Within r2SCAN, a Zn atom (bonded to 4 O; 4.00 Å from the defect) at an O vacancy (charge +2; the missing O was bonded to 1 In, 1 Ga and 2 Zn; nearest metals Zn at 1.9 Å, Ga at 2.1 Å, Zn at 2.5 Å, In at 3.0 Å and Ga at 3.1 Å) in amorphous InGaZnO4 (remark: not checked against measurements; a learned potential made the glass; without the cell's charged background, about 0.2 eV higher per unit of positive charge; with the core hole its sign may differ) is found to have an initial-state contribution to the Zn 1s binding energy shift from the average over Zn atoms in the defect-free film of 0.22 eV and a ΔE_B(Zn 1s, initial state) with respect to the same site in the defect-free cell of -0.09 eV.

Within optB88-vdW on rev-vdW-DF2 geometries, an ordered monolayer of the thiol C12H26S (R-SH → RS* + ½ H2, R = dodecyl) on bare Mo(110) surface (molecules packed at 4.77 per nm², 1 to a cell) (remark: this kind of calculation missed its lab check; such changes were mostly too negative; noisy by about 0.05 eV) is found to have a work function change upon coating of -1.99 eV.

Within PBEsol ΔSCF on r²SCAN+rVV10 geometries, the clean Si(100)-p(2×2) surface with asymmetric dimers is found to have a Si 2p3/2 binding energy (interior line, about 4 Å deep, referenced to the vacuum level, calibrated to one measured line) of 104.34 eV.

Within r²SCAN with HSE06 band edges, beryllium at the gallium position in monoclinic GaAl7N8 (space group Cm, no. 8) (ordered alloy, at the chemical-potential limit that minimizes the defect formation energy, μ_Be = -1.33 eV and μ_Ga = -0.27 eV referenced to the elements) (remark: not checked against measurements) is found to have an E_form at the VBM (q = +1) of 3.37 eV, an E_form at the VBM (q = -1) of 3.60 eV and a midgap formation energy of 0.98 eV.

A surface C atom (bonded to 3 H, and to O of the adsorbate; 1.9 Å below the adsorbate-free surface's top heavy atom) beside reacted RuO4 (turned into CH3O4Ru (with CH3 from the slab, on Si)) on amorphous SiO2 with 2.1 OSiMe3 and 2.1 OH per nm² (surface concentration Γ = 0.69 nm⁻²) was studied in HSE06 ΔSCF on r²SCAN+rVV10 geometries (remark: its lab check passed, but had no case like this; one small patch, and a learned potential made the glass; the surface is metastable, as it has a lower form; other products may be lower), where its C 1s BE (vs. E_vac of the adsorbate-free surface, one-point calibration to experiment) equals 290.68 eV.

an isolated slab with 3 metal-atom layers built from bulk Fm-3m HfO2 in the (111) orientation (pristine surface, fixed symmetry) was studied in r²SCAN+rVV10 (remark: not checked against measurements; keeps its phase only while its symmetry is held), where its average metal–oxygen bond distance for surface O bonded to 3 cations equals 2.20 Å, its average q_Bader of surface O bound to 3 cations equals -1.35 e, its average metal–oxygen bond distance for surface O bonded to 4 cations equals 2.17 Å and its average q_Bader of surface O bound to 4 cations equals -1.35 e.

Within r²SCAN+rVV10, ethanol adsorbed on a-Si3N4 with 4.3 NH2/nm² and 4.3 NH/nm² (A = 1.16 nm² per cell) (remark: one patch of a glass that a learned potential made; the slab has a lower form) is found to have a shortest H–N distance between the molecule and the surface (H in the molecule, N in the surface) of 1.91 Å, a shortest O–H distance between the molecule and the surface (O in the molecule, H in the surface) of 2.01 Å and a net charge of the adsorbed molecule by Bader charge analysis of -0.04 e.

Methoxo(methyl)bis(methylcyclopentadienyl)hafnium adsorbed on a full inhibitor layer of 3-hexyne (bound by hexyne → C6H9* + ½ H2; 3.2 per nm²) on clean Ru(0001) surface (A = 1.57 nm² per cell) was studied in transition-state theory on r²SCAN+rVV10 (remark: not checked against measurements; with estimated vibrations), where its activation energy of non-dissociative desorption at 250 °C (Arrhenius) equals 0.62 eV, its lg(A/s⁻¹) for desorption of the undissociated molecule, T = 250 °C equals 18.8, its log10 of the rate coefficient for molecular desorption in s⁻¹ at 150 °C equals 11.3 and its log10 of the rate coefficient for molecular desorption in s⁻¹ at 250 °C equals 12.8.

the gas-phase dissociative ionization e⁻ + NsBu2 → CH3CH2CH(CH3)NC(CH3)CH2CH3⁺ + H + 2 e⁻ (parent molecule: di-sec-butylaminyl radical) was studied in B2GP-PLYP-D3(BJ)//ωB97X-D3(BJ) (remark: not checked against measurements), where its thermochemical reaction threshold ΔE(0 K) equals 9.11 eV.